compound & symmetry & case & method & remark & result & measured \\
\hline
Cu2MgO4 & Fd-3m & - & r²SCAN+U & - & magnetic moment 0.6 μB/atom & - \\
W$_{2}$V$_{2}$SrRa$_{3}$O$_{12}$ & R$\bar{3}$ & - & hybrid DFT (HSE06) & - & calculated band gap E$_{g}$ 1.5 eV & - \\
CoF$_{3}$ & C2/m & transition: Néel & HSE06 fit to orders, Monte Carlo & - & T_N (HSE06, fit to magnetic configurations) 386 K & CoF3 (perovskite): Néel temperature 460 K \\
Bi$_{3}$AlInCu$_{3}$ & P2$_{1}$/c & - & r²SCAN+rVV10 & - & mean atomic volume 22 Å3/atom & - \\
Ni$_{13}$Li$_{11}$O$_{32}$ & R32 & - & DFT (r2SCAN) & - & magnetic moment 0.0 μB/atom & - \\
W$_{2}$CuO$_{6}$ & Amm2 & - & DFT (r2SCAN) & - & theoretical density 7.16 g cm⁻³; energy above the convex hull of competing phases 48 meV/atom; cohesion energy 6.11 eV atom⁻¹; DOS(E$_{F}$) 0.09 per eV per atom & - \\
FeZn$_{2}$BiO$_{5}$ & P6$_{3}$/mmc & - & r²SCAN+U & - & formation enthalpy -1.5 eV atom⁻¹ & - \\
ordered Hf$_{0.5}$Ti$_{0.5}$S$_{3}$ & P$\bar{1}$ & - & an optimally tuned hybrid (PBE-based) & - & tuned short-range Fock exchange fraction α 20.1 %; Wannier spread Ω of the orbital used for tuning 2.47 Å² & - \\
Ac2NiMnO6 & Fm-3m & - & r²SCAN+U & - & formation enthalpy -2.8 eV atom⁻¹ & - \\
SnTi$_{3}$Ho & P$\bar{3}$ & - & DFT (r2SCAN) & - & mean atomic volume 24 Å3/atom & - \\
Ti6V6N11 & C2/m & - & DFT (r2SCAN) & - & shear elastic modulus 174 GPa; elastic modulus 418 GPa & - \\
Co2Rh & I4/mmm & (116) surface & DFT (r2SCAN) & - & specific surface energy 2.6 J m-2 & - \\
Ir$_{2}$Y$_{2}$Ba$_{3}$O$_{12}$ & Pn$\bar{3}$m & - & DFT (r2SCAN) & - & shear elastic modulus 79 GPa; elastic modulus 200 GPa & - \\
Mn2CoSi3 & P3 & - & DFT (r2SCAN) & - & theoretical density 6.16 g cm⁻³; energy above the convex hull of competing phases 27 meV/atom; cohesion energy 4.57 eV atom⁻¹; DOS(E$_{F}$) 0.27 per eV per atom & - \\
Mn$_{6}$TeO$_{12}$ & R$\bar{3}$ & - & DFT (r2SCAN) & - & largest atomic magnetic moment 3.34 Bohr magnetons; saturation magnetisation μ_0M_s 1.43 T; magnetic energy difference ΔE = E$_{other}$ − E$_{FM}$ (lowest-energy other order) 6 meV per magnetic atom & - \\
ordered Rb$_{0.25}$K$_{0.75}$Si(211) & P$\bar{4}$3n & - & DFT (r2SCAN) & may be polar & specific surface energy 0.3 J m-2 & - \\